indium impurity at the CSL Σ9 (114)[1-10] symmetric tilt boundary in fcc copper, one solute atom per 1.08 nm² by PBEsol (remark: the same calculation in r2SCAN missed its lab check) => E_seg,min (from a bulk Cu substitutional site, negative if bound) -0.63 eV